Simulation summary

| Compound | Symmetry | Method | Theoretical direct gap Eg,dir [eV] |
|---|---|---|---|
| monoclinic Al2InN3 | Cc | revPBE | 2.101 |